Simulation summary

Calculations on an O atom (bonded to 1 In and 3 Zn at 1.95 to 2.08 Å) (the lower in coupling of 2 such) in amorphous oxide of In and Zn in the atomic ratio 1:3 (pristine, quenched model 5) with LAK on r²SCAN geometries (remark: such values missed their lab check; a learned potential made the glass) yield a ¹⁷O quadrupolar coupling constant C_Q of 1.50 MHz. Calculations on an O atom (bonded to 1 Ga and 2 Zn at 1.81 to 1.95 Å) in amorphous oxide of Ga and Zn in the atomic ratio 1:2 (pristine, quenched model 5) with r²SCAN with semicore states (remark: such values missed their lab check; a learned potential made the glass) yield a ¹⁷O quadrupolar coupling constant C_Q of 4.36 MHz. Calculations on an O atom (bonded to 1 In, 1 Ga and 2 Zn; 3.91 Å from the defect) at an O vacancy holding one H (charge +1; as H on metal; the missing O was bonded to 2 In and 2 Zn; nearest metals In at 1.9 Å, Zn at 2.0 Å, Zn at 2.2 Å, In at 3.0 Å and Ga at 3.0 Å) in amorphous InGaZnO_x (In/Ga/Zn molar ratio 1/1/4) with HSE06 on r²SCAN geometries (remark: such values missed their lab check; a learned potential made the glass) yield a ¹⁷O quadrupolar coupling constant C_Q of 3.22 MHz. With HSE06 on r²SCAN geometries, we obtain for an O atom (bonded to 4 In; to 3 In without the defect; 3.19 Å from the defect) at an O vacancy holding two H (charge 0; as two H on metals; the missing O was bonded to 3 In; nearest metals In at 1.8 Å, In at 2.3 Å, In at 2.4 Å, In at 3.1 Å and In at 3.3 Å) in amorphous oxide of In and Zn in the atomic ratio 5:1 (remark: such values missed their lab check; a learned potential made the glass) a ¹⁷O quadrupolar coupling constant C_Q of 2.75 MHz. With r2SCAN, we obtain for an O atom (bonded to 3 In and 1 Zn; 3.10 Å from the defect) at an O vacancy (charge 0; the missing O was bonded to 2 In and 1 Zn; nearest metals In at 1.5 Å, In at 1.9 Å, Zn at 2.1 Å, Zn at 3.6 Å and In at 3.6 Å) in amorphous oxide of In and Zn in the atomic ratio 2:1 (remark: such values missed their lab check; a learned potential made the glass; includes a lasting rearrangement of the glass) a ¹⁷O quadrupolar coupling constant C_Q of 2.53 MHz and an asymmetry parameter η of the electric field gradient tensor of 0.58. With r²SCAN with semicore states, we obtain for an O atom (bonded to 3 Ga at 1.83 to 2.01 Å) (the highest in coupling of 5 such) in Ga2O3 in the amorphous phase (pristine, quenched model 6) (remark: such values missed their lab check; a learned potential made the glass) a ¹⁷O quadrupolar coupling constant C_Q of 6.34 MHz. With LAK on r²SCAN geometries, we obtain for an O atom (bonded to 3 In and 1 Ga; 3.72 Å from the defect) at an O vacancy holding one H (charge +1; as H on metal; the missing O was bonded to 4 In; nearest metals In at 2.2 Å, In at 2.2 Å, In at 2.4 Å, In at 2.6 Å and In at 3.6 Å) in amorphous In-Ga oxide (In:Ga = 2:1) (remark: such values missed their lab check; a learned potential made the glass) a ¹⁷O quadrupolar coupling constant C_Q of -1.34 MHz. With LAK on r²SCAN geometries, we obtain for an O atom (bonded to 2 Ga and 2 Zn; 3.76 Å from the defect) at an O vacancy with one H 2.4 Å away (charge -1; as H on metal; the missing O was bonded to 3 In and 1 Ga; the metals nearest to the vacant site are Ga at 1.4 Å, In at 1.9 Å, In at 2.1 Å, In at 2.5 Å and Ga at 3.4 Å) in InGaZnO4 in the amorphous phase (remark: such values missed their lab check; a learned potential made the glass; it may ionize in a larger cell; metals trap two of the electrons, and in HSE06 such forms are almost never as stable as charge +1; the sign means little, as η is near 1) a ¹⁷O quadrupolar coupling constant C_Q of 2.73 MHz.